r2SCAN on r2SCAN+rVV10 geometries gives a C atom (in C12H14Hf; bonded to 3 H and C; one of 2 alike) of the adsorbed product of the step O-H* + O-Hf(MeCp)2(OMe)* → (O)2Hf(MeCp)2* + MeOH (earlier: Hf(MeCp)2Me(OMe) binds at O-H and loses Me as CH4) on amorphous SiO2 with 4.1 OH per nm² (coverage 0.69 per nm²) (remark: one small patch, and a learned potential made the glass; the surface is metastable, as it has a lower form; the product may have lower forms) a Bader effective charge of carbon in the ground state of 0.13 e, an atoms-in-molecules (AIM) charge on C with the core vacancy present and its charge counted of -1.11 e and a change in adsorbate Bader electron population from the ground state to the core-hole state (overestimates electron transfer) of 0.08.
r2SCAN on r2SCAN+rVV10 geometries predicts that a C atom (bonded to H, 2 C and Co; one of 5 alike) of intact adsorbed CoCp(CO)2 on bare C54-TiSi2(001) (coverage 0.64 per nm²) (remark: the thin slab distorts; the surface is metastable, as it has a lower form; at best metastable, as a reacted form is lower; a bond of the surface opens) has a Bader effective charge of carbon in the ground state of -0.14 e, an atoms-in-molecules (AIM) charge on C with the core vacancy present and its charge counted of -1.28 e, a change in adsorbate Bader electron population from the ground state to the core-hole state (overestimates electron transfer) of 0.68 and a difference between the highest and lowest initial-state C 1s shifts of like atoms of 0.09 eV.